formula, space group, functional, remark, energy of formation [eV/atom]
Nb2W2CN3, P3m1, DFT (LDA), doubtful: it includes the strain energy of another functional's geometry, -0.93
Ba2Cd2As2O, I4/mmm, MACE-MPA-0 (machine-learned potential), -, -0.98
RbK2Cu3As2, #166, DFT-PBEsol, -, -0.28
TaNbAsSb, #25, DFT (r2SCAN), -, -0.38
AuSb, #194, DFT (r2SCAN), -, 0.01
SnTiS2Se2, #156, r2SCAN-L, doubtful: it includes the strain energy of another functional's geometry, -0.87
Ca2IrH5, #107, SOGGA, -, -0.65
lithium caesium sulphate (CsLiSO4), #216, DFT-PBEsol, -, -2.00
In6PSb5, #156, PET-MAD-S 1.6 (machine-learned potential), -, -0.22
Pd2Cu2InSn, #107, r2SCAN+rVV10, -, -0.26
RaSnCl6, R-3, rev-vdW-DF2, doubtful: it includes the strain energy of another functional's geometry, -1.72
ZrHfCN, #119, hybrid DFT (HSE06), -, -1.50